r2SCAN with semicore states run on amorphous Ga-Zn oxide (Ga:Zn = 5:1), Ga atom (bonded to 5 O at 1.82 to 2.31 Å), defect-free, quenched sample 4 (remark: such values missed their lab check; a learned potential made the glass) finished: quadrupole coupling C_Q of ⁷¹Ga = 25.1 MHz
ωB97M-V/SMD//B3LYP-D4 run on reaction of HF with In(OH)2(H2O)–AsH2 (model compound for InAs) that cleaves the In–As linkage in aqueous solution, no further explicit waters, etchant at 1 mol/L, a path on which the metal first binds the new group (remark: this method missed its lab check; the metal has fewer neighbors than in many solids, so may react far more easily than its film; the metal may hold too few waters; ωB97M-V's barriers on metals are below measured ones) finished: gas-phase electronic part of the Gibbs energy barrier at 25 °C = 148.7 kJ/mol, continuum solvation part of the Gibbs energy barrier at 25 °C = -27.3 kJ/mol, zero-point part of the Gibbs energy barrier at 25 °C = -10.4 kJ/mol, thermal enthalpy part of the Gibbs energy barrier at 25 °C = -6.3 kJ/mol, entropic (-TΔS) part of the Gibbs energy barrier at 25 °C = 14.2 kJ/mol
r2SCAN ΔSCF run on amorphous HfO2 and amorphous SiO2 between TiN(001) electrodes with 1.7 more O per nm², O atom (bonded to 2 Si at 1.61 to 1.65 Å with an angle of 144°; 2.7 Å from the defect's centre; 4.7 Å into the amorphous SiO2 from the electrode's outer plane) at N on O's site (2.1 Å into the amorphous SiO2 from the electrode's outer plane) in a stack (remark: atoms' shifts narrowly missed their lab check; one small model of the interface; the stack has a lower, rebuilt form; the oxide's binding energies are probably too high) finished: core-level O 1s binding energy (from the Fermi level, calibrated to one measured line) = 532.13 eV
harmonic transition-state theory on RPBE//rev-vdW-DF2 run on RhCl(PF3)2* dissociation to Rh(PF3)2* + Cl* on CH3/Rh(211) with 7.9 CH3 species/nm², 1.78 nm² cell (remark: the barrier may be too high, as the path starts above the reactants' lowest state; the saddle has no imaginary mode on a rigid slab; the layer rearranges into a higher form than its reference, and a lower one may exist; the search may have missed a lower arrangement of the layer; may be too fast, as any rise to the separated fragments isn't counted) finished: log10 of the reaction probability per collision from the gas (300 °C, if the layer doesn't block it) = -35.6
r2SCAN meta-GGA run on threefold-coordinated Ge atom with one dangling bond and three Ge neighbours, near the interface between HfO2 and Ge(001), 0.7 Å into the Ge from interface 2, the lower (001) face of Ge against HfO2, total charge 0, reaction: Ge-H + H′2 → Ge-H′ + HH′ (remark: one path at one site in one model; an end point may not be fully relaxed; the path dips below its start; not checked against measurements) finished: energy of the initial state relative to the neutral passivated site alone and H2 in the gas = 0.03 eV
r2SCAN+rVV10 run on initially bare tetragonal SrTiO3(001), TiO2-ended, after adsorbing 14.9 HF per nm², 1.21 nm² cell (remark: a rebuilt layer, which a real surface needn't reach) finished: mean Bader charge before the modification (lifted surface O bonded to 2 H of the added atoms) = -1.25 e, mean Bader charge after the modification (lifted surface O bonded to 2 H of the added atoms) = -1.23 e, mean length of the intact back bonds to Sr before the modification (lifted surface O bonded to 2 H of the added atoms) = 2.727 Å, mean length of the intact back bonds to Sr after the modification (lifted surface O bonded to 2 H of the added atoms) = 2.503 Å
r2SCAN meta-GGA run on amorphous In-Ga-Zn oxide (In:Ga:Zn = 1:2:1), O atom (bonded to 2 Ga and 1 Zn; 3.73 Å from the defect) at interstitial H (charge -1; as a hydroxyl; nearest metals Ga at 2.4 Å, Ga at 2.4 Å, In at 2.8 Å, Ga at 2.9 Å and Ga at 3.0 Å) (remark: not checked against measurements; a learned potential made the glass; it may ionize in a larger cell; metals trap two of the electrons, and in HSE06 such forms are almost never as stable as charge +1; includes a lasting rearrangement of the glass; without the cell's charged background, about 0.2 eV higher per unit of positive charge; with the core hole its sign may differ) finished: initial-state O 1s binding-energy shift (relative to its element's mean in the defect-free film) = 0.38 eV, initial-state O 1s binding-energy shift (relative to the same atom without the defect) = 0.05 eV
r2SCAN with semicore states run on amorphous In-Ga mixed oxide with a molar In-to-Ga ratio of 1:5, Ga atom (bonded to 5 O at 1.89 to 2.07 Å), defect-free, quenched sample 7 (remark: such values missed their lab check; a learned potential made the glass; the sign means little, as η is near 1) finished: quadrupole coupling C_Q of ⁷¹Ga = -11.8 MHz
rev-vdW-DF2 run on hydroxylated α-Al2O3(0001) surface with 15.3 bridging OH groups per nm², band of the Al-O stretch of OH bonded to two Al (mixed with the bend of OH bonded to two Al; the lower in wavenumber of 2 such; one mode per cell) at the reacting site after the step O-H* + Hf(MeCp)2Me(OMe) → O-Hf(MeCp)2(OMe)* + CH4, 1.4 nm² cell (remark: such values missed their lab check in r2SCAN+rVV10; the product may have lower forms; less sure, as it couples to atoms that were held) finished: harmonic wavenumber = 616 cm-1
r2SCAN meta-GGA run on hexagonal La2O3, Al_La–H_i complex, charge +1, C1 but nearly Cs symmetry, local vibrational mode: the 6th highest of 7 finished: share of the mode's kinetic energy (on the defect's Al) = 0.25, share of the mode's kinetic energy (on an O 1.79 Å from the defect's Al, the higher in share of 2 such) = 0.20, share of the mode's kinetic energy (on an O 1.79 Å from the defect's Al, the lower in share of 2 such) = 0.20, share of the mode's kinetic energy (on an O 1.80 Å from the defect's Al, the higher in share of 2 such) = 0.10, share of the mode's kinetic energy (on the defect's H) = 0.09, share of the mode's kinetic energy (on an O 1.80 Å from the defect's Al, the lower in share of 2 such) = 0.07
r2SCAN ΔSCF on r2SCAN+rVV10 geometries run on hydroxylated monoclinic HfO2 (-111) facet with 2.3 terminal OH and 2.3 μ-OH groups per nm², C atom (bonded to O and Ru; one of 2 alike) of intact adsorbed RuCpEt(CO)2, coverage 0.76 per nm² (remark: not checked against measurements) finished: core-level C 1s binding-energy shift (relative to C bonded to O and Ru in gaseous RuCpEt(CO)2) = -0.01 eV, initial-state part of the C 1s shift (relative to C bonded to O and Ru in gaseous RuCpEt(CO)2) = 0.86 eV, final-state (screening) part of the C 1s shift (relative to C bonded to O and Ru in gaseous RuCpEt(CO)2) = -0.87 eV
RPBE//rev-vdW-DF2 run on H2O adsorbed on Mo(321) precovered with 6.3 Br per nm², 1.11 nm² cell (remark: the same calculation in rev-vdW-DF2 missed its lab check on clean surfaces) finished: adsorption energy (negative if bound) = -0.06 eV, change in adsorption energy from the clean surface (positive if weaker) = 0.41 eV
r2SCAN meta-GGA run on TiSi2 [Cmcm], cobalt diffusion via vacancies, on Si's site, paired with a vacancy of Si, axes a < c < b finished: Bader charge of Co (at the transition state) = -0.10 e, magnetic moment of Co (at the transition state) = 1.64 μB, relaxation volume (at the transition state) = -6.5 Å³, shortest Co-Si distance (at the transition state) = 2.47 Å, shortest Co-Ti distance (at the transition state) = 2.55 Å
r2SCAN+rVV10 run on clean Ir(111), band of the skeletal bend at CH bonded to two C and Ru (the lower in wavenumber of 2 such; 3 modes per cell) at the reacting site after the step Ru(EtCp)2 → C14H17Ru* + H* (Ru(EtCp)2 dissociates at a C-H bond of an ethyl's CH3), 1.0 nm² cell (remark: such values missed their lab check in r2SCAN+rVV10; the product may have lower forms) finished: harmonic wavenumber of the band's lowest mode = 587 cm-1, harmonic wavenumber of the band's highest mode = 611 cm-1
r2SCAN with semicore states run on amorphous Ga-Zn oxide (Ga:Zn = 2:1), O atom (bonded to 3 Ga at 1.88 to 1.93 Å), defect-free, quenched sample 5 (remark: such values missed their lab check; a learned potential made the glass) finished: quadrupole coupling C_Q of ¹⁷O = 6.28 MHz
DD-RSH-CAM + a hydrogenic model with r2SCAN's band mass run on ordered Ga0.875Al0.125As [F-43m], point defect K_i, an ordered alloy (remark: a lower state may be missing; spin-orbit coupling matters here, and is left out; this method missed its lab check) finished: transition level above valence band (+1/0) = 1.71 eV, transition level below conduction band (+1/0) = 0.00 eV
HSE06-D3(BJ)//r2SCAN+rVV10 run on amorphous Si2N2O with 1.7 NH2, 3.4 OH and 3.4 NH per nm², etch step (*O)SiF3 + HF(g) → *OH + SiF4(g) (HF breaking the last Si-O back bond, with a neighbouring group of the surface as the proton's relay; once the site has reacted with 2 HF; the site also has a dative bond to *NH2), at the Si that starts bonded to F at 1.64, F at 1.64, F at 1.67, N at 1.74 and O at 1.77 Å, whose 1.77 Å bond breaks, 1.18 nm² cell (remark: r2SCAN+rVV10 missed its lab check on barriers; a higher saddle may lie on the way; its edge-sharing tetrahedra may be unusually reactive; one patch of a glass that a learned potential made; one site of one small amorphous model; other bonds change too; the reference surface relaxed to a lower form; the surface is metastable, as it has a lower form) finished: activation barrier (from the adsorbed state) = 1.44 eV, transition-state energy (relative to the separated reactants) = 0.71 eV, reverse barrier (from the adsorbed products) = 1.15 eV
ωB97M-V//ωB97X-D3(BJ) run on protolytic elimination of HCl from WOCl3F + HF to form WOCl2F2 in the gas phase (remark: this method missed its lab check on transition metals' reaction enthalpies) finished: reaction enthalpy at 298 K = -31.1 kJ/mol, Gibbs energy of reaction at 100 °C and 1 bar = -29.9 kJ/mol, Gibbs energy of reaction at 200 °C and 1 bar = -29.5 kJ/mol, Gibbs energy of reaction at 300 °C and 1 bar = -29.2 kJ/mol, Gibbs energy of reaction at 400 °C and 1 bar = -28.8 kJ/mol
harmonic transition-state theory on rev-vdW-DF2 run on Ta(N(CH3)2)5(NH3)* → Ta(N(CH3)2)5* + NH3* on N-terminated ε-TaN(10-11) (remark: this method missed its lab check on barriers) finished: log10 of the forward rate constant in s⁻¹ (200 °C) = 8.6, log10 of the forward rate constant in s⁻¹ (300 °C) = 9.0, log10 of the forward rate constant in s⁻¹ (400 °C) = 9.2
r2SCAN+rVV10 on r2SCAN geometries run on Si0.5Ge0.5(100)-(2×1), with one H on each dimer atom, then modified (added O: 6.5 per nm²), recoil ejection of O from the surface, kick along the outward normal to the O atom, which has 1 O-Ge and 1 O-Si bonds to the surface and lies 1.23 Å below the highest atom, 1.22 nm² cell at 0 K (remark: not checked against measurements) finished: frozen-atom removal energy (to take neutral O far away with every atom frozen) = 7.98 eV
transition-state theory with Eckart tunneling on PW6B95-D3(BJ)//ωB97X-D3(BJ) run on protolytic elimination of HCl from TiCl4 + CH3CH2OH to form Ti(CH3CH2O)Cl3 in the gas phase (remark: the same calculation in ωB97M-V missed its lab check on rates) finished: log10 of the rate constant in cm³ molecule⁻¹ s⁻¹ (100 °C, high-pressure limit) = -16.7, log10 of the rate constant in cm³ molecule⁻¹ s⁻¹ (200 °C, high-pressure limit) = -16.2, log10 of the rate constant in cm³ molecule⁻¹ s⁻¹ (300 °C, high-pressure limit) = -15.9, log10 of the rate constant in cm³ molecule⁻¹ s⁻¹ (400 °C, high-pressure limit) = -15.6
HSE06 hybrid DFT run on 4H-SiC [P63mc], Cl_C–P_Si complex, 4H polytype, charge -1, spin 1/2, on the hexagonal site of C and the quasi-cubic site of Si, about C1 symmetry, nucleus: P with 3 C at 1.80 to 1.81 Å and 3 Si at 2.47 to 2.48 Å, part of the defect, 4.19 Å from the atom with the most spin (remark: rough, as it's sensitive to the k-mesh; the isotropic part lacks core polarization) finished: isotropic ³¹P hyperfine coupling a = 1.45 MHz, axial ³¹P hyperfine coupling b (A∥ = a + 2b) = 1.63 MHz
r2SCAN+rVV10 run on hydroxylated α-cristobalite SiO2(101) (single silanols, 4.9 OH/nm²), band of the rock of CH3 bonded to Si (mixed with the antisymmetric Si-C stretch of CH3 bonded to Si; the 2nd highest in wavenumber of 3 such; 2 modes per cell) at the reacting site before the step O-SiMe3* + Al2Me6 → O-Al2Me5* + SiMe4 (earlier: SiMe3(NMe2) binds at O-H and loses NMe2 as HNMe2), 1.6 nm² cell finished: share of the named motion in the band = 59 %
r2SCAN meta-GGA run on IrSi [Pnma], P_i migration, at rest P takes a site of Si and pushes that atom out, at the highest saddle for diffusion along [010], P next to 5 Ir and 3 Si, host Si displaced off the lattice sites (remark: rough, from a coarse k-mesh) finished: relaxation volume = 15.5 Å³